First-principles data

crystal	space group	theory	ε$_∞$	refractive index	birefringence	below-bandgap Fresnel reflectance	electronic contribution to the polarizability [Å³ per formula unit]
Na$_6$CdCl$_8$	Fm-3m, No. 225	hybrid DFT (HSE06)	2.48	1.57	0.000	0.050	27.8